- CuSiAsTe [R3m, no. 160]: GGA-PBEsol heat of formation 0.02 eV per atom